L12 ZrAl3 (Pm-3m) by DFT-r2SCAN -> minimum anti-site pair energy 2.41 eV
Fe1 Ga1 Mn4 (Cm), elements: metals by DFT-r2SCAN -> minimum anti-site pair energy 0.23 eV
Fe3GaGe2 (P6/mmm) by DFT-r2SCAN -> minimum anti-site pair energy 0.21 eV
zinc-blende GaBi (F-43m) by r²SCAN+rVV10 -> minimum anti-site pair energy 0.68 eV